DFT results

We ran OFR2 on ordered YTe0.5Se0.5 (P4mm) and found that its electronic DOS in a window of about ±0.2 eV centered on the Fermi energy is 0.472 states/eV per atom and its avg. Fermi velocity v_F is 5.426 10⁵ m/s.

When LaAu2ZnSi (I-4m2) (constrained to the LaAu2ZnAl lattice) is calculated with PBEsol+D3, the electronic DOS in a window of about ±0.2 eV centered on the Fermi energy is 0.440 states/eV per atom.

We ran r2SCAN on hexagonal ZrO (P-62m) (-0.8% uniaxial deformation along [1-100]) and found that its electronic DOS in a window of about ±0.2 eV centered on the Fermi energy is 0.027 states/eV per atom, its strain energy per atom is 0.769 meV per atom and its uniaxial tensile stress (negative in compression) is -2.404 GPa.

When NiCuSn (I4/mmm) (constrained to the AgCuSn lattice) is calculated with r2SCAN, the electronic DOS in a window of about ±0.2 eV centered on the Fermi energy is 0.669 states/eV per atom.

We ran OFR2 on Nb2Pd3 (Immm) (+3% uniaxial deformation along [010]) and found that its electronic DOS in a window of about ±0.2 eV centered on the Fermi energy is 0.740 states/eV per atom.

When PtRhCuAl3 (Pmm2) (constrained to the PtAgCuAl3 lattice) is calculated with HSE06, the electronic DOS in a window of about ±0.2 eV centered on the Fermi energy is 0.386 states/eV per atom.

We ran LAK on LiAu2ZnAl (P3m1) (on the lattice of MgAu2ZnAl) and found that its electronic DOS in a window of about ±0.2 eV centered on the Fermi energy is 0.341 states/eV per atom.

When RhNiP (F-43m) is calculated with PBEsol, the electronic DOS in a window of about ±0.2 eV centered on the Fermi energy is 0.525 states/eV per atom, the avg. Fermi velocity v_F is 4.537 10⁵ m/s, the VRH shear modulus G is 67.37 GPa, the Young's modulus (Voigt–Reuss–Hill average) is 184.2 GPa, the elastic constant C11 is 332.6 GPa and the elastic constant C12 is 179.0 GPa.

When ordered Hf0.5Zr0.5Mo2 (F-43m) (constrained to the HfZrCo4 lattice) is calculated with r²SCAN-L, the electronic DOS in a window of about ±0.2 eV centered on the Fermi energy is 0.552 states/eV per atom.

We ran r2SCAN on TaMo2Mn (Immm) and found that its electronic DOS in a window of about ±0.2 eV centered on the Fermi energy is 0.585 states/eV per atom and its avg. Fermi velocity v_F is 5.938 10⁵ m/s.

When Hf2Ta3Pt (R-3m) is calculated with HSE06, the electronic DOS in a window of about ±0.2 eV centered on the Fermi energy is 0.586 states/eV per atom, the VRH shear modulus G is 83.25 GPa, the Young's modulus (Voigt–Reuss–Hill average) is 217.4 GPa, the elastic constant C11 is 282.3 GPa, the elastic constant C12 is 106.3 GPa and the elastic constant C13 is 148.9 GPa.

We ran r2SCAN on AuAlF6 (R-3) (remark: doubtful: a missing or small moment may come from starting with too little spin, or none) and found that its electronic DOS in a window of about ±0.2 eV centered on the Fermi energy is 1.274 states/eV per atom.